Calculated properties

At the DFT (PBE) level, ordered Ta0.5Nb0.5WSi4(010) (Cmm2, no. 35) (4.0 Å thick film) shows a DOS within ~0.2 eV of E_F of 0.873 states/eV per atom. At the DFT (PBEsol) level, PtAuSn2(11-20) (P-3m1, no. 164) (8.6 Å thick film) shows a DOS within ~0.2 eV of E_F of 0.621 states/eV per atom. At the rev-vdW-DF2 level, a (110) thin film of metallic rhodium (slab thickness of about 8 Å) shows a DOS within ~0.2 eV of E_F of 1.648 states/eV per atom. According to optB88-vdW, SrCu2Sb2(100) (P4/nmm, no. 129) (6.8 Å thick film) has a DOS within ~0.2 eV of E_F of 0.419 states/eV per atom. At the DFT (PBE) level, TiHfCN(110) (P4/mmm, no. 123) (8.9 Å thick film) shows a DOS within ~0.2 eV of E_F of 0.233 states/eV per atom. According to DFT (PBEsol), hexagonal close-packed osmium(10-11) (12.5 Å thick film) has a DOS within ~0.2 eV of E_F of 0.851 states/eV per atom. At the revPBE level, the (010) surface of Y2AlSnSi2 (C2/m) (4.2 Å film) shows a DOS within ~0.2 eV of E_F of 0.481 states/eV per atom. At the DFT (PBE) level, the (001) surface of Ni3Sn2Sb2 (C2/m) (5.1 Å film) shows a DOS within ~0.2 eV of E_F of 0.573 states/eV per atom. At the RPBE level, Ti2CSi(010) (Pmc21, no. 26) (4.7 Å thick film) shows a DOS within ~0.2 eV of E_F of 0.883 states/eV per atom. According to DFT (PBEsol), ZrNbCN(11-20) (P3m1, no. 156) (4.7 Å thick film) has a DOS within ~0.2 eV of E_F of 0.744 states/eV per atom. At the DFT (PBEsol) level, GeSiC(010) (Imm2, no. 44) (3.4 Å thick film) (remark: doubtful) shows a DOS within ~0.2 eV of E_F of 0.178 states/eV per atom. At the DFT (PBE) level, RuNiSi4(101) (P4/mmm, no. 123) (6.4 Å thick film) shows a DOS within ~0.2 eV of E_F of 0.426 states/eV per atom. At the PBE+D3(BJ) level, a sheet of MoReS2Se2 (Cm) (2 layers) shows a DOS within ~0.2 eV of E_F of 0.436 states/eV per atom. According to r2SCAN meta-GGA, a (110) thin film of ordered Ga0.5Al0.5N (film thickness ~8 Å, {100}-oriented with respect to the parent cubic axes, B in place of the outermost Al) has a DOS within ~0.2 eV of E_F of 0.083 states/eV per atom. According to DFT (PBEsol), sulphur(11-20) (Pm-3m, no. 221) (8.9 Å thick film) has a DOS within ~0.2 eV of E_F of 0.495 states/eV per atom. According to DFT-LDA, In2Bi(11-20) (P-6m2, no. 187) (5.4 Å thick film) has a DOS within ~0.2 eV of E_F of 0.456 states/eV per atom.